Simulation summary

crystal	system	functional	remark	result
polar orthorhombic (Pca21) HfO2 with Y on 6.25% of the cation sites and compensating vacancies on 1.56% of the O sites	(111) film with εxx = εyy = -3% in the film plane, one Hf30Y2O63 SQS supercell, homogeneous reversal via space group Pbcm, O atoms traversing the cation planes	HSE06 on r²SCAN+rVV10 geometries	not checked against measurements	ΔEsw (switching barrier) 167.7 meV per formula unit
polar orthorhombic (Pca21) Hf0.5Zr0.5O2 with Zn on 3.12% of the cation sites and compensating vacancies on 1.56% of the O sites	(111) film at +2% biaxial strain, one quasi-random Zr16Hf15ZnO63 cell, lowest unconstrained path found for polarization reversal in 32 formula units	HSE06 on r²SCAN+rVV10 geometries	not checked against measurements	ΔEsw (switching barrier) 23.9 meV per formula unit
w-GaN with 4.17% As on the anion sublattice	stress: 0, cell: Ga48N46As2, polarization reversal path: lowest found without constraints, formula units switched: 48	HSE06 on r²SCAN+rVV10 geometries	not checked against measurements	ΔEsw (switching barrier) 110.8 meV per formula unit
wurtzite-type GaN with calcium substituted on 8.33% and tin on 8.33% of the cation sites	stress-free, single Ga40Ca4Sn4N48 special quasirandom structure, collective polarization reversal through the hexagonal-BN-like intermediate	LDA	not checked against measurements	ΔEsw (switching barrier) 378.8 meV per formula unit; energy difference between the reversed and initial states at fixed dopant positions 6.0 meV per formula unit; Ps = ΔP/2 along the c axis 128.6 μC cm⁻²
wurtzite-type GaN with magnesium substituted on 16.7% and zirconium on 16.7% of the cation sites	(0001) epitaxial film, biaxial strain of +2%, alloy modelled by one Ga32Mg8Zr8N48 SQS, spatially uniform P reversal passing through hexagonal BN-like layers	HSE06 on r²SCAN+rVV10 geometries	not checked against measurements	ΔEsw (switching barrier) 246.5 meV per formula unit
polar orthorhombic (Pca21) ZrO2 with Al on 6.25% of the cation sites and Ta on 6.25% of the cation sites	(001) film at -2% biaxial strain, one quasi-random Zr28Al2Ta2O64 cell, lowest unconstrained path found for polarization reversal in 32 formula units	LDA	not checked against measurements	ΔEsw (switching barrier) 21.5 meV per formula unit
polar orthorhombic (Pca21) Hf0.5Zr0.5O2 with Sr on 3.12% of the cation sites and compensating vacancies on 1.56% of the O sites	(001) film with εxx = εyy = 0% in the film plane, one Zr16Hf15SrO63 SQS supercell, homogeneous reversal via space group Pbcm, O atoms traversing the cation planes	r2SCAN	not checked against measurements	ΔEsw (switching barrier) 159.8 meV per formula unit; energy difference between the reversed and initial states at fixed dopant positions 0.8 meV per formula unit; Ps = ΔP/2 along the c axis 66.4 μC cm⁻²
polar orthorhombic (Pca21) Hf0.5Zr0.5O2 with Mg on 6.25% of the cation sites and Ta on 12.5% of the cation sites	stress-free, one quasi-random Hf13Zr13Ta4Mg2O64 cell, uniform polarization reversal with the polar and spacer layers swapping roles	PBEsol	not checked against measurements; another path to the same state is lower	ΔEsw (switching barrier) 69.6 meV per formula unit